Relaxed structures from a DFT study of the aqueous oxidation of the Ge-H bond of GeH(SiH3)F-H (a cluster model of SiGe) by H2O2; 3 further explicit waters

They can include metastable forms and fragments. Learned potentials proposed many of the starting structures.

An intermediate (1 F, 1 Ge, 13 H, 5 O and 1 Si atoms, singlet), relaxed in B3LYP-D4 in a continuum of water:
21
pbc="F F F"
F 3.686 1.901 -0.394
Ge 2.05 0.881 -0.506
Si 1.053 1.855 1.437
H 1.714 1.433 -1.904
O 0.032 -1.247 0.119
O 0.231 -0.215 -0.888
O -2.164 -0.62 1.117
O -2.106 1.184 -0.877
O -0.111 -3.382 -1.24
H 2.784 -0.467 -0.416
H -0.008 2.81 1.018
H 0.425 0.816 2.293
H 2.054 2.594 2.25
H -0.901 -1.028 0.588
H -1.213 0.76 -0.971
H -0.057 -2.129 -0.423
H -2.044 -0.238 2.001
H -2.348 0.148 0.512
H -1.924 2.101 -0.618
H -0.819 -3.973 -0.934
H -0.331 -3.184 -2.166
